Crystal	Space group	System	Theory	Lattice parameter along the a axis [Å]	c-axis lattice parameter [Å]	Mean dopant-site bond length (CN = 4) [Å]	Relative change in volume per atom [%]
Sn₃Zr₃N₈	No. 166	O atom occupying a N lattice site (next to 3 Sn and 1 Zr), on 1 of 16 sublattice sites	GGA-PBE	6.477	16.04	2.258	0.806